r²SCAN run on GaAl₂P₂Sb(100) surface (I-4m2), 4.0 Å film finished: ionization potential (IP) = 5.0 eV
optB86b-vdW run on BPSe₄(100) surface (I-4), 11.2 Å film finished: ionization potential (IP) = 5.4 eV
r²SCAN run on gold aluminum sulfide AuAlS₂ (P4₂/m), (101)-oriented surface, 4.2 Å film finished: ionization potential (IP) = 5.9 eV
HSE06 run on intermetallic KGa(010) surface (Pnma), 8.9 Å film (remark: doubtful: the k-points may have missed a band edge, or a crossing of bands) finished: ionization potential (IP) = 2.4 eV
MS0 run on tin germanide SnGe₅ (P2₁/m), (001)-oriented surface, 10.1 Å film, hydrogen-capped finished: ionization potential (IP) = 4.6 eV
BEEF-vdW run on barium strontium sulfide BaSr₃S₄ (P4/mmm), (110)-oriented surface, 15.2 Å film finished: ionization potential (IP) = 4.6 eV
mBEEF run on Cu₂GeSe₂Te(100) surface (Imm2), 8.1 Å film finished: ionization potential (IP) = 5.1 eV
HISS run on ScGaO3 (C2/c), (001) surface, 10.6 Å film finished: ionization potential (IP) = 8.0 eV